ordered Hf0.75Ti0.25Ir3 (space group P4/mmm, No. 123), neutral Hf vacancy defect (site 2 of 2), 32 atoms per supercell by DFT (r2SCAN) => density of states within about 0.4 eV of the Fermi level 0.754 states/eV per atom
NbPtS4 (space group P-3m1, No. 164), Sb dopant on a S site (next to 3 Nb), 1 out of 16 by r2SCAN+D3(BJ) (remark: doubtful) => substitution energy 2.09 eV
(101)-oriented SrSc2In3 surface (space group P4/mmm, No. 123), 13.8 Å thick by DFT (r2SCAN) => density of states within about 0.2 eV of the Fermi level 0.652 states/eV per atom
Rb2KNbO4 (space group I-42m, No. 121), Ca dopant on a K site, 1 out of 4 by sX-LDA => computed widest gap near the Fermi level 3.896 eV, computed gap between filled and empty levels 0.000 eV
LaO2 (space group P-1, No. 2) by rMS-RPBEl => density of states within about 0.2 eV of the Fermi level 0.767 states/eV per atom
CuBC4N4 (space group P-43m, No. 215), Mo dopant on a Cu site, 1 out of 4 by DFT-LDA => net spin moment of the cell 1 μB, largest spin moment on one atom 0.358 μB
La3Au3Zn8 (space group P-1, No. 2), neutral Au self-interstitial, pure-element reservoirs, 28-atom supercell by r2SCAN+SOC (remark: doubtful: it includes the strain energy of another functional's geometry) => formation energy 0.79 eV
TiMoReS6 (space group Cm, No. 8), sheet, thickness of 2 layers by DFT-LDA => work function 5.74 eV
CdMg2HgS3Se (space group Amm2) by MS2 => volume 24.9 Å³ per atom
VCo4Al5 (space group P4/mmm, No. 123) by DFT (PBEsol) => density of states within about 0.4 eV of the Fermi level 0.524 states/eV per atom
Y3O (space group P6322), neutral Y vacancy, 24-atom cell, Y-rich by DFT (r2SCAN) => formation energy 1.98 eV
(11-20)-oriented W4Mo3 surface (space group R3m, No. 160), 4.4 Å thick by EAM (force field) => surface energy 2.38 J/m²
(11-20)-oriented TaNiCu surface (space group P-6m2, No. 187), 4.1 Å thick by WC => computed band gap 0.00 eV
Sn3BiTe4 (space group R-3m), neutral O interstitial, 32-atom cell by SOGGA => density of states within about 0.4 eV of the Fermi level 0.361 states/eV per atom
Ti2Te (space group I4/mmm), (101) surface, 13.0 Å film by PET-MAD-S 1.6 (machine-learned potential) => surface energy 1.65 J/m²
Zr2ZnC (space group Cmcm), (001) surface, 6.8 Å film by DFT (PBEsol) => work function 3.87 eV
(100)-oriented LaNi2SbN surface (space group Cmcm, No. 63), 5.6 Å thick by MGGAC => density of states within about 0.2 eV of the Fermi level 0.771 states/eV per atom
YbBr2 (space group Pnnm), (010) surface, 16.9 Å film by hybrid DFT (HSE06) (remark: 4f levels left out) => electron affinity 2.64 eV
(010)-oriented Au3Ge2 surface (space group P-1, No. 2), 5.3 Å thick by DFT (PBEsol) => computed band gap 0.00 eV
(110)-oriented AcSCl surface (space group F-43m, No. 216), 7.4 Å thick by r2SCAN+rVV10 => surface energy 0.66 J/m²
Li2SrAsH (space group Cmcm, No. 63) by PET-OMat-S (machine-learned potential) => shear modulus (Hill average) 29.94 GPa, Young's modulus (Hill average) 70.76 GPa, Poisson's ratio (Hill average) 0.182, longitudinal speed of sound in a polycrystal 4.775 km/s, transverse speed of sound in a polycrystal 2.977 km/s, elastic Debye temperature 376.6 K
LuPtAl (space group Pnma, No. 62), neutral Lu vacancy defect, 24 atoms per supercell by DFT (r2SCAN) => mean outward shift of the defect site's first shell of neighbours -0.003 Å, largest shift of a host atom 0.149 Å
Pt4Cu3Al3 (space group P3m1, No. 156), neutral Pt vacancy defect (next to 5 Al, 3 Cu and 3 Pt), pure-element reservoirs, 30-atom supercell by PET-OMat-S (machine-learned potential) => formation energy 2.13 eV
(11-20)-oriented ZrNbAlC surface (space group P-6m2, No. 187), 4.8 Å thick by hybrid DFT (HSE06) => computed band gap 0.00 eV
(100)-oriented K2AgVSe4 surface (space group Fddd, No. 70), 4.4 Å thick by DFT (r2SCAN) => ionization potential 4.24 eV
ScVO4 (space group Cmcm, No. 63), Nb dopant on a vanadium site, 1 out of 6 by PET-MAD-S 1.6+D3(BJ) (machine-learned potential) => substitution energy -0.56 eV
(001)-oriented Ti5Co6Ni surface (space group Immm, No. 71), 11.8 Å thick by hybrid DFT (HSE06) => work function 4.52 eV
Tl2MnSnCl6 (space group R-3, No. 148) by DFT (r2SCAN) (remark: not the ground state) => largest spin moment on one atom 4.537 μB
CaMgIn (space group Pnma, No. 62), neutral Mg vacancy defect, pure-element reservoirs, 24-atom supercell by hybrid DFT (HSE06) (remark: doubtful: it includes the strain energy of another functional's geometry) => formation energy 1.20 eV
Sc3RuCo2Sn3 (space group P-62m) by PET-OMat-S (machine-learned potential) => lowest optical phonon at the zone centre (negative if imaginary) 72.57 cm⁻¹
ordered Bi2S0.5Te2.5 (space group P1, No. 1), Sb dopant on a Te site (site 5 of 5), 1 out of 15 by MS-B86bl (remark: doubtful: it includes the strain energy of another functional's geometry) => substitution energy 1.04 eV
AgSnMnTe3 (space group P2_1/m, No. 11) by HISS => density of states within about 0.4 eV of the Fermi level 0.275 states/eV per atom, spin polarisation near the Fermi level 65.47 %, largest spin moment on one atom 4.447 μB